First-principles data

Formula, Space group, System, Functional, Isotropic surface stress f (tensile positive) [N/m]
Pd2Si2Yb, I4/mmm, "(103) face, terminated by Pd over Si", r2SCAN meta-GGA, 0.7